Calculated properties

- Zn2SnO4 [Cmmm], Li on Zn's site: r2SCAN with HSE06 band edges (remark: further charges may be stable) transition level above valence band (0/-1) 1.08 eV, transition level below conduction band (0/-1) 1.40 eV
- TmOI [#129], zirconium-on-thulium substitution: r2SCAN+rVV10 with HSE06 band edges (remark: 4f levels left out) transition level above valence band (+1/0) 2.94 eV, transition level below conduction band (+1/0) 1.33 eV
- Mg2SnSiP4 [I-4], Ni on Sn's site: r2SCAN with HSE06 band edges transition level above valence band (-1/-2) 1.75 eV, transition level below conduction band (-1/-2) 0.59 eV
- Li₂TaNbO₆ [#146], fluorine-on-oxygen substitution, Wyck. 9b, frac. coords. 0.05 0.34 0.78: HSE06 hybrid DFT (remark: further charges may be stable) transition level above valence band (+1/0) 4.44 eV, transition level below conduction band (+1/0) 0.71 eV
- Na₂PdO₂ [#71], fluorine-on-oxygen substitution: HSE06 hybrid DFT transition level above valence band (+1/0) 1.66 eV, transition level below conduction band (+1/0) 1.45 eV, transition level above valence band (0/-1) 2.31 eV, transition level below conduction band (0/-1) 0.80 eV
- cubic Y2O3 [Ia-3], Hf on Y's site next to Zr on Y's site: HSE06 hybrid DFT transition level above valence band (+2/+1) 4.81 eV, transition level below conduction band (+2/+1) 0.84 eV, transition level above valence band (+1/0) 4.93 eV, transition level below conduction band (+1/0) 0.73 eV, transition level above valence band (0/-1) 5.41 eV, transition level below conduction band (0/-1) 0.25 eV
- HfO2 [Pca21], interstitial Au: DD-RSH-CAM (remark: further charges may be stable) transition level above valence band (+1/-1) 4.15 eV, transition level below conduction band (+1/-1) 3.04 eV
- Si, hydrogen interstitial defect: r2SCAN meta-GGA transition level above valence band (+1/-1) 0.56 eV
- Sc₄C₃ [#220], nitrogen-on-carbon substitution: HSE06 hybrid DFT (remark: further charges may be stable) transition level above valence band (+1/0) 1.01 eV, transition level below conduction band (+1/0) 0.00 eV
- C12H16CaK2N12O16 [C2/m], N on O's site, site 8j at 0.2 0.15 0.68: r2SCAN+rVV10 with HSE06 band edges transition level above valence band (+1/0) 1.83 eV, transition level below conduction band (+1/0) 4.37 eV, transition level above valence band (0/-1) 2.30 eV, transition level below conduction band (0/-1) 3.90 eV
- pyrochlore Tm₂Ti₂O₇, nitrogen-on-oxygen substitution, frac. coords [0.42, 0.12, 0.12], Wyckoff symbol 48f: r2SCAN with HSE06 band edges (remark: 4f levels left out) transition level above valence band (+3/+2) 1.55 eV, transition level below conduction band (+3/+2) 2.86 eV
- Ba₄SeS₃ [#65], nitrogen-on-selenium substitution: r2SCAN+rVV10 with HSE06 band edges transition level above valence band (+1/0) 0.90 eV, transition level below conduction band (+1/0) 2.09 eV, transition level above valence band (0/-1) 1.89 eV, transition level below conduction band (0/-1) 1.10 eV
- beta-Ga₂O₃ [#12], magnesium-on-gallium substitution next to a magnesium-on-gallium substitution: r2SCAN meta-GGA transition level above valence band (+1/0) -0.08 eV, transition level above valence band (0/-1) 0.18 eV, transition level above valence band (-1/-2) 0.62 eV
- Mg₂VN₃ [#36], aluminum-on-magnesium substitution: r2SCAN with HSE06 band edges (remark: further charges may be stable) transition level above valence band (+1/0) 2.48 eV, transition level below conduction band (+1/0) 0.58 eV
- Ti₃O₃N₂ [#63], aluminum-on-titanium substitution, 4c site (0, 0.2, 0.25): r2SCAN with HSE06 band edges (remark: further charges may be stable) transition level above valence band (0/-1) 0.09 eV, transition level below conduction band (0/-1) 2.65 eV
- beta-Ge3N4 [P63/m], N on Ge's site: r2SCAN with HSE06 band edges transition level above valence band (+1/0) 0.99 eV, transition level below conduction band (+1/0) 2.71 eV, transition level above valence band (0/-1) 1.90 eV, transition level below conduction band (0/-1) 1.80 eV, transition level above valence band (-1/-2) 2.68 eV, transition level below conduction band (-1/-2) 1.02 eV
- Cu₂P₇ [#12], hydrogen interstitial defect: r2SCAN with HSE06 band edges (remark: further charges may be stable) transition level above valence band (+1/-1) 0.76 eV, transition level below conduction band (+1/-1) 0.53 eV
- MgZn₂Te₃ [#9], aluminum-on-zinc substitution, Wyck. 4a, frac. coords. 0.0 0.42 -0.0: HSE06 hybrid DFT transition level above valence band (+1/-1) 2.31 eV, transition level below conduction band (+1/-1) 0.27 eV
- GaNbO₄ [#12], fluorine-on-oxygen substitution, 4i site at (0.14, 0, 0.02): HSE06 hybrid DFT (remark: further charges may be stable) transition level above valence band (+1/0) 4.00 eV, transition level below conduction band (+1/0) 1.12 eV
- Mg₂Si₂As₃P [#5], hydrogen interstitial defect: r2SCAN with HSE06 band edges transition level above valence band (+1/-1) 1.19 eV, transition level below conduction band (+1/-1) 0.64 eV
- KNd(SO₄)₂·H₂O [#14], vacant potassium site: r2SCAN with HSE06 band edges (remark: further charges may be stable; 4f levels left out) transition level above valence band (0/-1) 1.73 eV, transition level below conduction band (0/-1) 5.80 eV
- ZnBe₃Te₄ [#215], lithium-on-zinc substitution: DD-RSH-CAM transition level above valence band (0/-1) 0.12 eV, transition level below conduction band (0/-1) 2.89 eV
- K₃NaTh₂O₆ [#15], thorium-on-sodium antisite defect: r2SCAN with HSE06 band edges transition level above valence band (+3/+2) 4.20 eV, transition level below conduction band (+3/+2) 1.07 eV, transition level above valence band (+2/+1) 4.63 eV, transition level below conduction band (+2/+1) 0.63 eV, transition level above valence band (+1/0) 4.75 eV, transition level below conduction band (+1/0) 0.51 eV
- AgZnPS₄ [#33], hydrogen interstitial defect: HSE06 hybrid DFT (remark: further charges may be stable) transition level above valence band (+1/-1) 1.94 eV, transition level below conduction band (+1/-1) 1.45 eV
- BaCuScTe₂Se [#63], nitrogen-on-tellurium substitution: r2SCAN+rVV10 with HSE06 band edges transition level above valence band (0/-1) 0.01 eV, transition level below conduction band (0/-1) 1.00 eV
- beta-Si3N4 [P63/m], Al on Si's site next to Al on Si's site: HSE06 hybrid DFT transition level above valence band (0/-1) 0.53 eV, transition level below conduction band (0/-1) 5.25 eV, transition level above valence band (-1/-2) 1.60 eV, transition level below conduction band (-1/-2) 4.18 eV
- ringwoodite (Mg₂SiO₄), vacant oxygen site: DD-RSH-CAM transition level above valence band (+2/+1) 4.65 eV, transition level below conduction band (+2/+1) 4.54 eV, transition level above valence band (+1/0) 5.05 eV, transition level below conduction band (+1/0) 4.14 eV, transition level above valence band (0/-1) 8.20 eV, transition level below conduction band (0/-1) 0.98 eV
- BaHf(BO₃)₂ [#167], potassium-on-barium substitution: DD-RSH-CAM (remark: further charges may be stable) transition level above valence band (0/-1) 1.88 eV, transition level below conduction band (0/-1) 6.80 eV
- monoclinic Ba₂TiO₄, hydrogen interstitial defect: DD-RSH-CAM transition level above valence band (+1/-1) 5.10 eV, transition level below conduction band (+1/-1) 2.20 eV
- YSbSe3 [P21/m], Sb on Se's site, site 2e at 0.42 0.25 0.34: r2SCAN+rVV10 with HSE06 band edges transition level above valence band (0/-1) 0.43 eV, transition level below conduction band (0/-1) 0.90 eV
- half-Heusler DyPdBi, carbon-on-bismuth substitution: HSE06 hybrid DFT (remark: 4f levels left out) transition level above valence band (0/-1) 0.00 eV, transition level below conduction band (0/-1) 0.24 eV
- diopside-type CaMgGe₂O₆, vacant calcium site: HSE06 hybrid DFT (remark: further charges may be stable) transition level above valence band (-1/-2) 1.41 eV, transition level below conduction band (-1/-2) 3.76 eV